Formula  Case  Theory  Remark  Difference in mean electrostatic potential at the atomic sites (layer 5 minus layer 4, counted from the bottom) [mV]  Transferred electron density Δn from layer 4 (lower) to layer 5 (upper) [×10¹² cm⁻²]  Difference in mean electrostatic potential at the atomic sites (layer 6 minus layer 5, counted from the bottom) [mV]  Transferred electron density Δn from layer 5 (lower) to layer 6 (upper) [×10¹² cm⁻²]
a 6-layer stack of BN in Ab Bc Ab Bc Ca Bc stacking  sites lettered from the bottom, anions in capitals  r²SCAN+rVV10  not checked against measurements  118.4  -3.23  -139.3  3.30